HSE12s predicts that ordered Mg0.75Zn0.25Se [Amm2] (remark: doubtful: it includes the strain energy of another functional's geometry) has an enthalpy of mixing ΔH_mix from the P42/mnm end members MgSe and ZnSe of 6.974 meV atom⁻¹.